crystal	symmetry	system	theory	remark	formation enthalpy [eV]
SnGeSi4	P3m1	neutral Va_Si defect (site 7 of 8), 36-atom supercell, elemental reference states	LDA	doubtful: it includes the strain energy of another functional's geometry	1.17
Mg4Pt2PdAg	R-3m	neutral Pd vacancy, 32-atom cell, from the pure elements	BEEF-vdW	doubtful: it includes the strain energy of another functional's geometry	1.24
TiMoN	P4/nmm	neutral Va_N defect, 24-atom supercell, elemental reference states	SCAN+rVV10	doubtful: it includes the strain energy of another functional's geometry	3.22
TiPt3Si3Ge	Pm	neutral Va_Si defect (next to 5 Pt, 2 Si and 1 Ti), 32-atom supercell, elemental reference states	r2SCAN+SOC	doubtful: it includes the strain energy of another functional's geometry	0.66
BaSr2AlO	Pmmm	neutral Va_O defect, 30-atom supercell, elemental reference states	PBEsol	-	6.17
Zr2Ir3In2	R-3m	neutral Va_Zr defect, 28-atom supercell, elemental reference states	vdW-DF	doubtful: it includes the strain energy of another functional's geometry	3.37
LaAu10Ag2	P-1	neutral H interstitial, 26-atom cell, from the pure elements	vdW-DF2	doubtful: it includes the strain energy of another functional's geometry	1.39
Ir4Rh5	I4/mmm	neutral O_i defect, Rh-rich limit, 27-atom supercell	r2SCAN+D3(BJ)-ATM	-	2.75
LuAg4	C2/m	neutral Va_Lu defect, Ag-rich limit, 30-atom supercell	r2SCAN+SOC	doubtful: it includes the strain energy of another functional's geometry	1.27
Mg5Ag5Zn2	C2/m	neutral Va_Ag defect (13-fold site), 36-atom supercell, elemental reference states	HSE06	doubtful: it includes the strain energy of another functional's geometry	0.88
CaBi2O6	P42/mnm	neutral H_i defect, 36-atom supercell, elemental reference states	r2SCAN	-	-1.55
CsCuCdSe2	C2/m	neutral Cu vacancy, 30-atom cell, from the pure elements	r2SCAN	-	1.06
Ta5WAl2C4	P-3m1	neutral W-on-Ta antisite (site 3 of 3), 48-atom cell, from the pure elements	vdW-DF-cx	doubtful: it includes the strain energy of another functional's geometry	1.83
NiAg2Cu4	I4mm	neutral Va_Ni defect, 35-atom supercell, elemental reference states	r2SCAN+rVV10	doubtful: it includes the strain energy of another functional's geometry	0.80
Hf2ZrPd9	P4/mmm	neutral Zr_Pd defect (site 3 of 4), 24-atom supercell, elemental reference states	PET-MAD-S 1.6 (machine-learned potential)	-	2.35
SnSi4	Cm	neutral Si interstitial, 30-atom cell, Sn-rich	HSE06	doubtful: it includes the strain energy of another functional's geometry	3.31